Calculated properties

intermetallic SrAu2 [P6/mmm] | DFT-r2SCAN | ρ_calc: 10.47 g/cm3 | cohesive energy of the solid: 3.67 eV/atom | D(E_F): 0.29 per eV per atom